DFT results

* amorphous SiBCN with 8 at.% H (Si28B24N54C8H10 model), reaction B-C + H2O → B-OH + H-C of one molecule with one B-C bond, at one 1.61 Å bond picked as typical, with the attacked B bonded to 2 N and 1 C, and the leaving C to 1 B and 3 Si at angles of 102°, 110° and 132° to the bond: PBE0-D3(BJ) on r2SCAN+rVV10 geometries (remark: the same calculation in r2SCAN+rVV10 missed its lab check on reaction energies; the glass is a bond-switching model; this glass's gap and easiest reactions may be those of defects) reaction energy (from the free gas and the empty glass, negative if favourable) -0.97 eV
* bond-breaking step that turns adsorbed Rh(C2H5)F2 into adsorbed Rh(C2H5)F plus fluorine adatom on Al/Rh-terminated RhAl(110): optB88-vdW//rev-vdW-DF2 (remark: this method puts whole depositions too far uphill) reaction energy (each species adsorbed separately) -0.11 eV
* Cu2O(100) with 5.6 bridging OH per nm² (a model of copper's native oxide), reaction OH* + H2 → H* + H2O, 1.43 nm² cell: rev-vdW-DF2//r2SCAN+rVV10 (remark: not checked against measurements) reaction energy (from the separated reactants to the separated products) 0.08 eV
* otherwise H-covered Ge(001)-2×1, with one Sn atom as the first atom's partner in its dimer, reaction Cl* + H* → HCl(g) (recombinative desorption) at neighbouring atoms of two dimers in one row (Ge-Cl and Ge-H), 2.56 nm² cell: RPBE//r2SCAN+rVV10 (remark: not checked against measurements) reaction energy (to the separated products) 1.58 eV
* the reaction ZnCl* + H* → Zn* + HCl* on Mo(110): RPBE//rev-vdW-DF2 (remark: this method puts whole depositions too far uphill) reaction energy (each species adsorbed separately) 1.75 eV
* Si32C16O48H32 model of organosilicate glass (SiCOH) in which one bridge in four is CH2, reaction Si-C + HF → Si-F + H-C of one molecule with one Si-C bond, at one 1.85 Å bond picked for a low transition state, with the attacked Si bonded to 2 O and 2 C, and the leaving C to 2 H and 2 Si at angles of 107°, 108° and 120° to the bond: rev-vdW-DF2 on r2SCAN+rVV10 geometries (remark: the same calculation in r2SCAN+rVV10 missed its lab check on reaction energies; the glass is a bond-switching model) reaction energy (from the free gas and the empty glass, negative if favourable) -1.45 eV
* surface reaction CHOH_ads → HCO_ads + H_ads on single-crystal Ru(10-15): optB88-vdW//rev-vdW-DF2 (remark: not checked against measurements) reaction energy (each species adsorbed separately) -0.75 eV
* decomposition of surface-bound CH2CNC to surface-bound CH2C and CN on aluminum-terminated RuAl(100): r2SCAN+rVV10//rev-vdW-DF2 (remark: not checked against measurements) reaction energy (each species adsorbed separately) -0.23 eV
* formation of CH* and an adsorbed nitrogen atom from HCN* on nitrogen-terminated ε-TaN(10-11): optB88-vdW//rev-vdW-DF2 (remark: not checked against measurements) reaction energy (each species adsorbed separately) -0.52 eV
* SiO2(101) in the α-cristobalite phase functionalized with Si-H groups at 4.9 nm⁻², reaction aniline → NHPh* + H* (by N-H scission, opening one of the surface's Si-O bonds), 1.63 nm² cell: optB88-vdW//r2SCAN+rVV10 (remark: not checked against measurements) reaction energy (from the separated reactants to the adsorbed products) 0.91 eV
* surface reaction CFO_ads → CO_ads + F_ads on single-crystal W(110): RPBE//rev-vdW-DF2 (remark: not checked against measurements) reaction energy (each species adsorbed separately) -1.25 eV
* amorphous Si3N4 with 4.3×10¹⁴ cm⁻² NH2 and 4.3×10¹⁴ cm⁻² NH, reaction N-H* + HfCp2Cl2 → N-Hf(C5H5)2Cl* + HCl (HfCp2Cl2 = dichlorobis(cyclopentadienyl)hafnium) at a full inhibitor layer of acetic acid (bound by AcOH + NH2* → C2H3O2* + NH3; 4.3 per nm²), 1.16 nm² cell: r2SCAN+rVV10 (remark: not checked against measurements; its edge-sharing tetrahedra may be unusually reactive; one patch of a glass that a learned potential made; the slab has a lower form) reaction energy (from the separated reactants to the separated products) 2.06 eV